Calculated properties

## anatase HfO$_2$
r2SCAN meta-GGA results
magnetic moment per atom: 0.00 Bohr magnetons per atom

## AgMnFeO4 (space group P2/c)
r²SCAN+U results
magnetic moment per atom: 0.00 Bohr magnetons per atom